DFT results

With r2SCANh, we obtain for KYSe2 (R3m, No. 160) a calculated band gap Eg of 3.0 eV.
Calculations on Ga2AlP3 (P63mc, No. 186) with r²SCAN (remark: without LO-TO splitting) yield an ω_max(Γ) of 470 cm-1.